compound & symmetry & theory & remark & magnetic moment [μB per atom] \\
\hline
LaPd3B & Pm-3m & r2SCAN & - & 0.00 \\
tetragonal RhTi & - & r2SCAN & the magnetic order is undecided & 0.00 \\
AlMgLiO$_3$ & C2/m & r2SCAN & - & 0.00 \\
ZnMo$_4$B$_4$ & P$\bar{4}$m2 & r2SCAN & - & 0.00 \\
InAcI & R-3m & r2SCAN+rVV10 & - & 0.00 \\
W$_2$AuBiO$_8$ & C2/c & r2SCAN & - & 0.00 \\
AlAuS$_2$ & I$\bar{4}$2d & r2SCAN & - & 0.00 \\
BiSnAsTe & F$\bar{4}$3m & r2SCAN+rVV10 & - & 0.00 \\
Pd3In3Ga4 & Im-3m & r2SCAN+rVV10 & - & 0.00 \\
ordered Na$_{0.5}$Li$_{0.5}$SrH$_3$ & P2$_1$/c & r2SCAN & - & 0.00 \\
WNb$_3$TiSb$_4$ & Cm & PBE & - & 0.00 \\
Cd$_2$Rh$_4$Hf$_3$ & I4/mmm & r2SCAN+rVV10 & - & 0.00 \\
Cs3W2Co4As6 & I4/mmm & r2SCAN & - & 0.00 \\
NiErC$_2$ & Amm2 & r2SCAN & 4f moments left out & 0.00 \\
CeCs$_2$B$_6$O$_{12}$ & R$\bar{3}$ & r2SCAN+rVV10 & - & 0.00 \\
BaSb$_2$ & Cmcm & PBE & - & 0.00 \\
YP$_2$ & P2$_1$/c & r2SCAN+rVV10 & - & 0.00 \\
Ca2ZnSi2O7 & P-421m & r2SCAN & - & 0.00 \\
HgCaO$_2$ & R$\bar{3}$m & r2SCAN & - & 0.00 \\
PtPd$_2$Sc$_3$Sm$_3$ & P$\bar{6}$2m & BEEF-vdW & 4f moments left out & 0.00 \\
Na3AlBr6 & C2 & r2SCAN+rVV10 & - & 0.00 \\
Pb2HfO6 & P21/c & HSE06+D3 & - & 0.00 \\
GaTlS$_2$ & I4/mcm & optB86b-vdW & - & 0.00 \\
TaTe$_2$Cl$_2$ & P$\bar{1}$ & r2SCAN+rVV10 & - & 0.00 \\
nitratine (NaNO3) & R-3c & r2SCAN & - & 0.00 \\
WK$_2$O$_4$ & C2/m & r2SCAN & - & 0.00 \\
Cu$_4$TlSe$_3$ & P4/mmm & r2SCAN+rVV10 & - & 0.00 \\
Re10Ga11Si9 & P2 & r2SCAN & - & 0.00 \\
Sc$_2$CuKTe$_4$ & Cmcm & r2SCAN+rVV10 & - & 0.00 \\
InSI & P21/c & r2SCAN+rVV10 & - & 0.00 \\
PbAuTh & F$\bar{4}$3m & r2SCAN & - & 0.00 \\
Cu$_3$CaBa & R$\bar{3}$m & r2SCAN & - & 0.00 \\